Relaxed structures from a DFT study of NH3 adsorbed on Rh(100)

They can include metastable forms and reference structures, such as a clean host or a free molecule. Learned potentials proposed many of the starting structures, and made any amorphous part.

A slab (H3NRh80), relaxed in rev-vdW-DF2 with the first 48 atoms held:
84
Lattice="10.7803 0 0 0 10.7803 0 0 0 22.5" pbc="T T F"
Rh 0 0 6
Rh 2.695 0 6
Rh 5.39 0 6
Rh 8.085 0 6
Rh 0 2.695 6
Rh 2.695 2.695 6
Rh 5.39 2.695 6
Rh 8.085 2.695 6
Rh 0 5.39 6
Rh 2.695 5.39 6
Rh 5.39 5.39 6
Rh 8.085 5.39 6
Rh 0 8.085 6
Rh 2.695 8.085 6
Rh 5.39 8.085 6
Rh 8.085 8.085 6
Rh 1.347 1.347 7.906
Rh 4.043 1.347 7.906
Rh 6.738 1.347 7.906
Rh 9.433 1.347 7.906
Rh 1.347 4.043 7.906
Rh 4.043 4.043 7.906
Rh 6.738 4.043 7.906
Rh 9.433 4.043 7.906
Rh 1.347 6.738 7.906
Rh 4.043 6.738 7.906
Rh 6.738 6.738 7.906
Rh 9.433 6.738 7.906
Rh 1.347 9.433 7.906
Rh 4.043 9.433 7.906
Rh 6.738 9.433 7.906
Rh 9.433 9.433 7.906
Rh 0 0 9.811
Rh 2.695 0 9.811
Rh 5.39 0 9.811
Rh 8.085 0 9.811
Rh 0 2.695 9.811
Rh 2.695 2.695 9.811
Rh 5.39 2.695 9.811
Rh 8.085 2.695 9.811
Rh 0 5.39 9.811
Rh 2.695 5.39 9.811
Rh 5.39 5.39 9.811
Rh 8.085 5.39 9.811
Rh 0 8.085 9.811
Rh 2.695 8.085 9.811
Rh 5.39 8.085 9.811
Rh 8.085 8.085 9.811
Rh 4.041 1.346 11.732
Rh 6.739 1.346 11.732
Rh 1.341 1.354 11.745
Rh 9.438 1.353 11.744
Rh 1.341 4.036 11.745
Rh 4.041 4.044 11.732
Rh 6.739 4.044 11.732
Rh 9.438 4.037 11.744
Rh 1.349 6.736 11.732
Rh 4.044 6.739 11.733
Rh 6.736 6.739 11.733
Rh 9.431 6.736 11.732
Rh 1.35 9.434 11.732
Rh 4.044 9.432 11.733
Rh 6.736 9.431 11.733
Rh 9.431 9.434 11.732
Rh 2.706 2.695 13.547
Rh 8.073 2.695 13.548
Rh -0.001 5.401 13.548
Rh -0.001 10.769 13.547
Rh 2.696 -0.001 13.557
Rh 5.391 0.001 13.558
Rh 8.085 -0.001 13.557
Rh 5.39 2.695 13.551
Rh 2.696 5.391 13.557
Rh 5.391 5.389 13.557
Rh 8.085 5.391 13.556
Rh 0 8.085 13.551
Rh 2.694 8.085 13.557
Rh 5.39 8.085 13.558
Rh 8.086 8.085 13.558
Rh 0.002 2.695 13.662
N 10.738 2.701 15.806
H 10.309 1.836 16.147
H 10.191 3.5 16.141
H 0.911 2.77 16.173
